Computed values

We ran DFT-PBEsol on HfTiGe2 (P21/m, #11) (at the lattice parameters of HfTiSi2) and found that its average distance from each atom to its closest neighbor is 2.546 Å and its average Ge-site bond length (9 nearest neighbors) is 2.639 Å. We ran DFT-PBEsol on anatase HfO2 (I41/amd, #141) (remark: doubtful) and found that its average distance from each atom to its closest neighbor is 2.046 Å, its cell parameter a is 3.966 Å and its min. NN distance for Hf is 2.046 Å. We ran DFT-PBEsol on a 2D sheet of WSSe (isotropic in-plane strain of +1%) and found that its average distance from each atom to its closest neighbor is 2.444 Å, its thickness t measured between outermost atomic centres is 3.357 Å, its minimum first-shell distance around W is 2.400 Å and its d_max from W to its first coordination shell is 2.534 Å. We ran DFT-PBEsol on a 2D sheet of InGaS2 (+3% in-plane uniaxial strain perpendicular to the shortest lattice vector, other dimensions fixed) and found that its average distance from each atom to its closest neighbor is 2.438 Å, its thickness t measured between outermost atomic centres is 4.854 Å, its minimum first-shell distance around S is 2.381 Å and its d_max from S to its first coordination shell is 2.503 Å. We ran DFT-PBEsol on In5Cl9 (R-3c, #167) (+2.4% equibiaxial strain in (0001), other strain components zero) and found that its average distance from each atom to its closest neighbor is 2.647 Å, its minimum first-shell distance around Cl is 2.431 Å and its d_max from Cl to its first coordination shell is 2.664 Å. When LaNbO4 (I41/a, #88) (+3% equibiaxial strain in (001), other strain components zero) is calculated with DFT-PBEsol, the average distance from each atom to its closest neighbor is 1.982 Å, the minimum first-shell distance around La is 2.508 Å and the d_max from La to its first coordination shell is 2.581 Å. We ran DFT-PBEsol on CrNiTe2 (P-3m1, #164) (uniaxial [11-20] strain of +3%, laterally clamped) and found that its average distance from each atom to its closest neighbor is 2.675 Å, its minimum first-shell distance around Cr is 2.709 Å and its d_max from Cr to its first coordination shell is 2.808 Å. When delta-MoN (P63mc, #186) (under uniaxial strain of -2% in the [1-100] direction) is calculated with DFT (r2SCAN) (remark: doubtful: the cells may differ in a second way, such as a distortion that only some of them made, so their differences needn't come from the stated change), the average distance from each atom to its closest neighbor is 2.149 Å, the minimum first-shell distance around Mo is 2.130 Å and the d_max from Mo to its first coordination shell is 2.226 Å. When FeCo3Ni3Ge (P4mm) (-3.6% uniaxial strain along [100], other dimensions held) is calculated with DFT-PBEsol, the average distance from each atom to its closest neighbor is 2.409 Å, the minimum first-shell distance around Ge is 2.442 Å and the d_max from Ge to its first coordination shell is 2.504 Å. When HfSSe (C2/m, #12) ([010], [001] shear strain component = +1.5%) is calculated with PBE+D3(BJ), the average distance from each atom to its closest neighbor is 2.576 Å, the minimum first-shell distance around Hf is 2.537 Å and the d_max from Hf to its first coordination shell is 2.663 Å. When In2GaAlO6 (P-6m2) (+1% biaxial strain in the (0001) plane, other dimensions held) is calculated with DFT-PBEsol, the average distance from each atom to its closest neighbor is 1.975 Å, the minimum first-shell distance around In is 2.196 Å and the d_max from In to its first coordination shell is 2.197 Å. We ran DFT-PBEsol on Cu2ZnSiS4 (I-4, #82) (at the lattice parameters of Cu2ZnSiSe4) and found that its average distance from each atom to its closest neighbor is 2.311 Å and its average S-site bond length (4 nearest neighbors) is 2.387 Å.